DFT results

Within PBEsol, Si: silicon with 1 O and 2 H added, and 1 Si removed, structure 8c3765 is found to have an energy difference ΔE with respect to the starting configuration of -0.45 eV. HfO2: monoclinic HfO2 with 1 Cu, 1 F and 1 H added, and 1 O removed, in charge state +1, structure 2f0e45 was studied in r²SCAN, where its energy difference ΔE with respect to the starting configuration equals -2.29 eV.